* amorphous mixed oxide of indium, gallium and zinc in the atomic proportions 1:2:1, O atom (bonded to 2 In and 1 Ga at 1.86 to 2.16 Å), defect-free, quenched sample 2: r²SCAN with semicore states (remark: such values missed their lab check; a learned potential made the glass) C_Q(¹⁷O) 5.10 MHz
* amorphous mixed oxide of indium, gallium and zinc in the atomic proportions 5:1:3, O atom (bonded to 3 In and 1 Zn; 3.20 Å from the defect) at an O vacancy holding two H (charge 0; as two H on metals; the missing O was bonded to 3 In and 1 Zn; nearest metals In at 1.9 Å, In at 2.5 Å, In at 2.5 Å, Zn at 2.6 Å and In at 3.6 Å): HSE06 on r²SCAN geometries (remark: such values missed their lab check; a learned potential made the glass) C_Q(¹⁷O) 3.05 MHz
* low-density amorphous InGaZnO₄ (5.53 g/cm³), O atom (bonded to 3 In and 1 Ga; 3.33 Å from the defect) at an O vacancy (charge 0; the missing O was bonded to 3 In; nearest metals In at 1.8 Å, In at 2.3 Å, In at 2.3 Å, Ga at 3.6 Å and Zn at 3.6 Å): HSE06 on r²SCAN geometries (remark: such values missed their lab check; a learned potential made the glass) C_Q(¹⁷O) -3.26 MHz
* amorphous In-Ga-O with In:Ga = 1:1, O atom (bonded to 3 Ga; 2.07 Å from the defect) at an O vacancy (charge +2; the missing O was bonded to 1 In and 2 Ga; nearest metals Ga at 1.8 Å, In at 2.3 Å, Ga at 2.7 Å, Ga at 2.8 Å and In at 3.2 Å): r2SCAN (remark: such values missed their lab check; a learned potential made the glass; includes a lasting rearrangement of the glass) C_Q(¹⁷O) 5.13 MHz, η (EFG) 0.69
* amorphous mixed oxide of indium, gallium and zinc in the atomic proportions 1:1:2, O atom (bonded to 1 Ga and 3 Zn at 1.95 to 2.07 Å), defect-free, quenched sample 2: r²SCAN with semicore states (remark: such values missed their lab check; a learned potential made the glass; the sign means little, as η is near 1) C_Q(¹⁷O) 1.95 MHz
* amorphous In-Zn-O with In:Zn = 5:1, O atom (bonded to 3 In and 1 Zn; 2.93 Å from the defect) at an O vacancy holding one H (charge +1; as H on metal; the missing O was bonded to 3 In; nearest metals In at 2.1 Å, In at 2.3 Å, In at 2.5 Å, In at 3.1 Å and In at 3.2 Å): r2SCAN (remark: such values missed their lab check; a learned potential made the glass) C_Q(¹⁷O) 3.85 MHz, η (EFG) 0.68
* amorphous In-Ga-O with In:Ga = 1:2, O atom (bonded to 1 In and 2 Ga; 3.18 Å from the defect) at an O vacancy (charge +2; the missing O was bonded to 4 Ga; nearest metals Ga at 2.1 Å, Ga at 2.1 Å, Ga at 2.1 Å, Ga at 2.2 Å and Ga at 3.3 Å): r2SCAN (remark: such values missed their lab check; a learned potential made the glass) C_Q(¹⁷O) 5.74 MHz, η (EFG) 0.13
* amorphous mixed oxide of indium, gallium and zinc in the atomic proportions 3:1:2, O atom (bonded to 1 In, 2 Ga and 2 Zn; to 1 In, 2 Ga and 1 Zn without the defect; 3.44 Å from the defect) at an O vacancy holding one H (charge -1; as H on metal; the missing O was bonded to 3 In and 1 Zn; nearest metals In at 1.7 Å, In at 2.1 Å, In at 2.5 Å, In at 2.7 Å and Zn at 3.7 Å): LAK on r²SCAN geometries (remark: such values missed their lab check; a learned potential made the glass; it may ionize in a larger cell; metals trap two of the electrons, and in HSE06 such forms are almost never as stable as charge +1) C_Q(¹⁷O) 3.06 MHz
* amorphous In-Ga-O with In:Ga = 2:1, O atom (bonded to 2 In and 1 Ga; 2.95 Å from the defect) at an O vacancy holding two H (charge 0; as two H on metals; the missing O was bonded to 3 In and 1 Ga; nearest metals Ga at 1.9 Å, In at 2.2 Å, In at 2.3 Å, In at 2.5 Å and In at 3.4 Å): r2SCAN (remark: such values missed their lab check; a learned potential made the glass) C_Q(¹⁷O) 5.15 MHz, η (EFG) 0.44
* amorphous In-Ga-Zn oxide (In:Ga:Zn = 4:2:3), O atom (bonded to 1 In and 2 Ga; 2.51 Å from the defect) at an O vacancy holding two H (charge 0; as two H on metals; the missing O was bonded to 3 In; nearest metals In at 2.0 Å, In at 2.2 Å, In at 2.3 Å, Ga at 3.0 Å and Zn at 3.1 Å): HSE06 on r²SCAN geometries (remark: such values missed their lab check; a learned potential made the glass) C_Q(¹⁷O) 4.37 MHz
* amorphous mixed oxide of indium, gallium and zinc in the atomic proportions 3:1:1, O atom (bonded to 2 In and 1 Ga; 3.80 Å from the defect) at an O vacancy holding one H (charge -1; as H on metal; the missing O was bonded to 2 In and 1 Zn; nearest metals Ga at 1.1 Å, Zn at 1.8 Å, Zn at 2.0 Å, In at 3.3 Å and Zn at 3.4 Å): LAK on r²SCAN geometries (remark: such values missed their lab check; a learned potential made the glass; it may ionize in a larger cell; metals trap two of the electrons, and in HSE06 such forms are almost never as stable as charge +1) C_Q(¹⁷O) 2.73 MHz
* amorphous mixed oxide of indium, gallium and zinc in the atomic proportions 2:1:1, O atom (bonded to 2 In and 2 Zn; 3.81 Å from the defect) at interstitial H (charge +1; as a hydroxyl; nearest metals Zn at 2.5 Å, In at 2.6 Å, In at 2.7 Å, In at 2.9 Å and In at 3.2 Å): r2SCAN (remark: such values missed their lab check; a learned potential made the glass) C_Q(¹⁷O) 2.39 MHz, η (EFG) 0.79
* amorphous mixed oxide of indium, gallium and zinc in the atomic proportions 1:3:6, O atom (neighbours Ga at 1.79 Å (which has 4 O), Zn at 1.93 Å (4 O), Zn at 1.99 Å (4 O); 3.57 Å from the defect) at an O vacancy holding one H (charge +1; as H on metal; the missing O was bonded to 1 In, 2 Ga and 1 Zn; nearest metals Ga at 1.8 Å, Zn at 1.9 Å, In at 2.6 Å, Ga at 2.9 Å and Ga at 3.3 Å): HSE06 on r²SCAN geometries (remark: such values missed their lab check; a learned potential made the glass; includes a lasting rearrangement of the glass) C_Q(¹⁷O) 5.38 MHz, η (EFG) 0.65
* amorphous In-Ga-Zn oxide (In:Ga:Zn = 1:4:1), O atom (bonded to 1 In and 2 Ga; 3.65 Å from the defect) at interstitial H (charge +1; as a hydroxyl; nearest metals Ga at 2.5 Å, In at 2.7 Å, Ga at 2.8 Å, In at 3.1 Å and Ga at 3.2 Å): LAK on r²SCAN geometries (remark: such values missed their lab check; a learned potential made the glass) C_Q(¹⁷O) 2.26 MHz
* amorphous mixed oxide of indium, gallium and zinc in the atomic proportions 3:2:1, O atom (bonded to 3 In; 2.83 Å from the defect) at an O vacancy holding one H (charge +1; as H on metal; the missing O was bonded to 3 In and 1 Ga; nearest metals In at 1.9 Å, In at 2.2 Å, In at 2.6 Å, Ga at 2.7 Å and In at 3.8 Å): HSE06 on r²SCAN geometries (remark: such values missed their lab check; a learned potential made the glass) C_Q(¹⁷O) 6.14 MHz
* amorphous Ga-Zn-O with Ga:Zn = 2:1, O atom (bonded to 3 Ga; 2.53 Å from the defect) at interstitial H (charge -1; as H on metal; nearest metals Ga at 1.7 Å, Ga at 1.8 Å, Ga at 3.2 Å, Ga at 3.3 Å and Ga at 3.6 Å): r2SCAN (remark: such values missed their lab check; a learned potential made the glass; usually not the lowest form at this charge; includes a lasting rearrangement of the glass) C_Q(¹⁷O) 5.99 MHz, η (EFG) 0.34